Simulation summary

compound	case	theory	remark	result
reaction [AuCl₃(H₂O)](aq) ⇌ [AuCl₃(OH)]⁻(aq) + H⁺(aq)	-	ωB97M-V/SMD//B3LYP-D4 with 12 explicit outer waters plus a DLPNO-CCSD(T) correction found without them	the same calculation in ωB97M-V/SMD missed its lab check; the method's mean absolute error on like measurements is 1.9 log units	pKa at 25 °C 0.6
acid dissociation [Cu(C₆H₅O₂)(H₂O)₃]⁺(aq) ⇌ [Cu(C₆H₄O₂)(H₂O)₂](aq) + H₂O + H⁺(aq)	ligand, in any protonation state: catecholate	r²SCAN-D4/SMD//B3LYP-D4 with no outer waters and a literature proton hydration energy	the same calculation in ωB97M-V/SMD missed its lab check; the method's mean absolute error on like measurements is 4.0 log units; a ligand is largely a radical, so the oxidation state is only formal	pKa at 25 °C 3.9
reaction [Co(OH)(H₂O)₅]⁺(aq) ⇌ [Co(OH)₂(H₂O)₄](aq) + H⁺(aq)	-	ωB97M-V/SMD//B3LYP-D4 with 12 explicit outer waters	this method missed its lab check; the method's mean absolute error on like measurements is 1.6 log units	pKa at 25 °C 10.0; standard Gibbs energy of reaction at 25 °C 56.9 kJ/mol
aqueous equilibrium C3H12N2²⁺ ⇌ C3H11N2⁺ + H⁺	ligand, in any protonation state: 1,3-diaminopropane	LC-ωPBE-D3(BJ)/SMD//B3LYP-D4 with no outer waters and a literature proton hydration energy	the same calculation in ωB97M-V/SMD missed its lab check; the method's mean absolute error on like measurements is 3.8 log units	pKa at 25 °C 8.3
reaction [Ni(C₆H₆O₇)(H₂O)₃](aq) ⇌ [Ni(C₆H₅O₇)(H₂O)₃]⁻(aq) + H⁺(aq)	ligand, in any protonation state: citrate	ωB97M-V/SMD//B3LYP-D4 with no outer waters and a literature proton hydration energy	this method missed its lab check; the method's mean absolute error on like measurements is 4.1 log units	pKa at 25 °C 2.3; standard Gibbs energy of reaction at 25 °C 13.3 kJ/mol
acid dissociation [YCl₂(H₂O)₆]⁺(aq) ⇌ [YCl₂(OH)(H₂O)₄](aq) + H₂O + H⁺(aq)	-	PBE0-D3(BJ)/SMD//B3LYP-D4 with no outer waters and a literature proton hydration energy	the same calculation in ωB97M-V/SMD missed its lab check; the method's mean absolute error on like measurements is 4.1 log units	pKa at 25 °C 9.7
ionization equilibrium [Ce(SO₄)₂(H₂O)₆]⁻ ⇌ H⁺ + [Ce(SO₄)₂(OH)(H₂O)₅]²⁻ in water	ligand, in any protonation state: sulfate	PBE0-D3(BJ)/SMD//B3LYP-D4 with 12 explicit outer waters	the same calculation in ωB97M-V/SMD missed its lab check; the method's mean absolute error on like measurements is 2.2 log units	pKa at 25 °C 10.8
reaction [SnF(H₂O)₃]⁺(aq) ⇌ [SnF(OH)(H₂O)₂](aq) + H⁺(aq)	-	DLPNO-CCSD(T)/CBS//B3LYP-D4 plus ωB97M-V/SMD solvation with no outer waters and a literature proton hydration energy	the same calculation in ωB97M-V/SMD missed its lab check; the method's mean absolute error on like measurements is 4.4 log units	pKa at 25 °C 3.0
reaction [Sn(OH)₄(H₂O)₂](aq) ⇌ [Sn(OH)₅(H₂O)]⁻(aq) + H⁺(aq)	-	LC-ωPBE-D3(BJ)/SMD//B3LYP-D4 with no outer waters and a literature proton hydration energy	the same calculation in ωB97M-V/SMD missed its lab check; the method's mean absolute error on like measurements is 4.1 log units	pKa at 25 °C 7.3
reaction [HfF₃(OH)(H₂O)₂](aq) ⇌ [HfF₃(OH)₂(H₂O)]⁻(aq) + H⁺(aq)	-	ωB97M-V/SMD//B3LYP-D4 with 12 explicit outer waters	this method missed its lab check; the method's mean absolute error on like measurements is 1.6 log units	pKa at 25 °C 6.8; standard Gibbs energy of reaction at 25 °C 39.1 kJ/mol
deprotonation of [Ru(C₃H₄N₂)(H₂O)₅]²⁺ in water to give [Ru(C₃H₄N₂)(OH)(H₂O)₄]⁺ and H⁺	ligand, in any protonation state: imidazole	r²SCAN-D4/SMD//B3LYP-D4 with 12 explicit outer waters	the same calculation in ωB97M-V/SMD missed its lab check; the method's mean absolute error on like measurements is 2.6 log units	pKa at 25 °C 3.9
deprotonation of [Ru(CH₃N₅)(OH)(H₂O)₄]²⁺ in water to give [Ru(CH₃N₅)(OH)₂(H₂O)₃]⁺ and H⁺	ligand, in any protonation state: 5-aminotetrazolate	r²SCAN-D4/SMD//B3LYP-D4 with 12 explicit outer waters	the same calculation in ωB97M-V/SMD missed its lab check; the method's mean absolute error on like measurements is 2.6 log units	pKa at 25 °C 1.3
acid dissociation [Pb(NO₃)(H₂O)₄]⁺(aq) ⇌ [Pb(NO₃)(OH)(H₂O)₂](aq) + H₂O + H⁺(aq)	ligand, in any protonation state: nitrate	ωB97M-V/SMD//B3LYP-D4 with no outer waters and a literature proton hydration energy	this method missed its lab check; the method's mean absolute error on like measurements is 4.1 log units	pKa at 25 °C 3.7; standard Gibbs energy of reaction at 25 °C 20.9 kJ/mol
acid dissociation C₅H₁₀NO₄⁺ ⇌ C₅H₉NO₄ + H⁺ in water	ligand, in any protonation state: L-glutamate	LC-ωPBE-D3(BJ)/SMD//B3LYP-D4 with no outer waters and a literature proton hydration energy	the same calculation in ωB97M-V/SMD missed its lab check; the method's mean absolute error on like measurements is 3.8 log units	pKa at 25 °C 3.1
solution-phase equilibrium [In(C₄H₅O₆)(H₂O)₅]²⁺ ⇌ [In(C₄H₄O₆)(H₂O)₄]⁺ + H⁺ + H₂O (solvent: water)	ligand, in any protonation state: L-tartrate	PBE0-D3(BJ)/SMD//B3LYP-D4 with no outer waters and a literature proton hydration energy	the same calculation in ωB97M-V/SMD missed its lab check; the method's mean absolute error on like measurements is 4.1 log units	pKa at 25 °C -1.1
reaction [In(C₂O₄)(H₂O)₄]⁺(aq) ⇌ [In(C₂O₄)(OH)(H₂O)₃](aq) + H⁺(aq)	ligand, in any protonation state: oxalate	PBE0-D3(BJ)/SMD//B3LYP-D4 with 12 explicit outer waters	the same calculation in ωB97M-V/SMD missed its lab check; the method's mean absolute error on like measurements is 2.2 log units; a structure keeps a stray imaginary mode	pKa at 25 °C 5.2
the aqueous equilibrium [Fe(C2H7NO)(H2O)5]³⁺ ⇌ [Fe(C2H6NO)(H2O)4]²⁺ + H2O + H⁺	ligand, in any protonation state: ethanolamine	r²SCAN-D4/SMD//B3LYP-D4 with 12 explicit outer waters	the same calculation in ωB97M-V/SMD missed its lab check; the method's mean absolute error on like measurements is 2.6 log units	pKa at 25 °C 0.9
ionization equilibrium [CrCl₄(H₂O)₂]⁻ ⇌ H⁺ + [CrCl₄(OH)(H₂O)]²⁻ in water	-	PBE0-D3(BJ)/SMD//B3LYP-D4 with 12 explicit outer waters	the same calculation in ωB97M-V/SMD missed its lab check; the method's mean absolute error on like measurements is 2.2 log units	pKa at 25 °C 8.7
reaction [Ni(HO₂)(H₂O)₅]⁺(aq) ⇌ [Ni(HO₂)(OH)(H₂O)₄](aq) + H⁺(aq)	ligand, in any protonation state: peroxide	PBE0-D3(BJ)/SMD//B3LYP-D4 with 12 explicit outer waters	the same calculation in ωB97M-V/SMD missed its lab check; the method's mean absolute error on like measurements is 2.2 log units	pKa at 25 °C 6.6
acid dissociation [CuO(H₂O)₄]⁺(aq) ⇌ [Cu(OH)₃(H₂O)](aq) + H₂O + H⁺(aq)	-	PBE0-D3(BJ)/SMD//B3LYP-D4 with no outer waters and a literature proton hydration energy	the same calculation in ωB97M-V/SMD missed its lab check; the method's mean absolute error on like measurements is 4.1 log units	pKa at 25 °C 2.3
reaction [Si(C₂O₄)₂(H₂O)₂](aq) ⇌ [Si(C₂O₄)₂(OH)(H₂O)]⁻(aq) + H⁺(aq)	ligand, in any protonation state: oxalate	PBE0-D3(BJ)/SMD//B3LYP-D4 with 12 explicit outer waters	the same calculation in ωB97M-V/SMD missed its lab check; the method's mean absolute error on like measurements is 2.2 log units	pKa at 25 °C 2.7
deprotonation of [Fe(NH₂OH)(H₂O)₅]²⁺ in water to give [Fe(NH₂OH)(OH)(H₂O)₄]⁺ and H⁺	ligand, in any protonation state: hydroxylamine	ωB97M-V/SMD//B3LYP-D4 with no outer waters and a literature proton hydration energy	this method missed its lab check; the method's mean absolute error on like measurements is 4.1 log units	pKa at 25 °C 4.4; standard Gibbs energy of reaction at 25 °C 24.9 kJ/mol
deprotonation of [InCl(H₂O)₅]²⁺ in water to give [InCl(OH)(H₂O)₄]⁺ and H⁺	-	ωB97M-V/SMD//B3LYP-D4 with 12 explicit outer waters plus a DLPNO-CCSD(T) correction found without them	the same calculation in ωB97M-V/SMD missed its lab check; the method's mean absolute error on like measurements is 1.9 log units	pKa at 25 °C 3.7
reaction [Al(C₆H₄O₂)(H₂O)₄]⁺(aq) ⇌ [Al(C₆H₄O₂)(OH)(H₂O)₃](aq) + H⁺(aq)	ligand, in any protonation state: catecholate	r²SCAN-D4/SMD//B3LYP-D4 with no outer waters and a literature proton hydration energy	the same calculation in ωB97M-V/SMD missed its lab check; the method's mean absolute error on like measurements is 4.0 log units	pKa at 25 °C 2.8
the aqueous equilibrium C5H10NO2⁺ ⇌ C5H9NO2 + H⁺	ligand, in any protonation state: L-prolinate	ωB97M-V/C-PCM//B3LYP-D4 with no outer waters and a literature proton hydration energy	the same calculation in ωB97M-V/SMD missed its lab check	pKa at 25 °C 1.0
reaction [Fe(C₃H₂O₄)(H₂O)₄]⁺(aq) ⇌ [Fe(C₃H₂O₄)(OH)(H₂O)₃](aq) + H⁺(aq)	ligand, in any protonation state: malonate	ωB97M-V/SMD//B3LYP-D4 with no outer waters and a literature proton hydration energy	this method missed its lab check; the method's mean absolute error on like measurements is 4.1 log units	pKa at 25 °C -0.3; standard Gibbs energy of reaction at 25 °C -2.0 kJ/mol
acid dissociation C₃H₈NO₂⁺ ⇌ C₃H₇NO₂ + H⁺ in water	ligand, in any protonation state: L-alaninate	PBE0-D3(BJ)/SMD//B3LYP-D4 with no outer waters and a literature proton hydration energy	the same calculation in ωB97M-V/SMD missed its lab check; the method's mean absolute error on like measurements is 3.8 log units	pKa at 25 °C 3.4
formation of [Si(C₂O₄)(OH)₄]²⁻ and H⁺ from [Si(C₂O₄)(OH)₃]⁻ and H₂O in water	ligand, in any protonation state: oxalate	ωB97M-V/SMD//B3LYP-D4 with no outer waters and a literature proton hydration energy	this method missed its lab check; the method's mean absolute error on like measurements is 4.1 log units	pKa at 25 °C 12.2; standard Gibbs energy of reaction at 25 °C 69.7 kJ/mol
acid dissociation [Ni(C₄H₄O₆)(H₂O)₅] ⇌ [Ni(C₄H₃O₆)(H₂O)₃]⁻ + H⁺ + 2 H₂O in water	ligand, in any protonation state: L-tartrate	PBE0-D3(BJ)/SMD//B3LYP-D4 with 12 explicit outer waters	the same calculation in ωB97M-V/SMD missed its lab check; the method's mean absolute error on like measurements is 2.2 log units	pKa at 25 °C 3.8
the aqueous equilibrium [Ru(OH)3(H2O)3] ⇌ [Ru(OH)4(H2O)2]⁻ + H⁺	-	PBE0-D3(BJ)/SMD//B3LYP-D4 with no outer waters and a literature proton hydration energy	the same calculation in ωB97M-V/SMD missed its lab check; the method's mean absolute error on like measurements is 4.1 log units	pKa at 25 °C 13.3
deprotonation of aqueous [Cr(C₃H₄N₂)(H₂O)₅]³⁺ to give [Cr(C₃H₄N₂)(OH)(H₂O)₄]²⁺ and H⁺	ligand, in any protonation state: pyrazole	r²SCAN-D4/SMD//B3LYP-D4 with 12 explicit outer waters	the same calculation in ωB97M-V/SMD missed its lab check; the method's mean absolute error on like measurements is 2.6 log units	pKa at 25 °C 0.2
the aqueous equilibrium [Ge(C2O4)(OH)2(H2O)2] ⇌ [Ge(C2O4)(OH)3(H2O)]⁻ + H⁺	ligand, in any protonation state: oxalate	r²SCAN-D4/SMD//B3LYP-D4 with no outer waters and a literature proton hydration energy	the same calculation in ωB97M-V/SMD missed its lab check; the method's mean absolute error on like measurements is 4.0 log units	pKa at 25 °C -3.0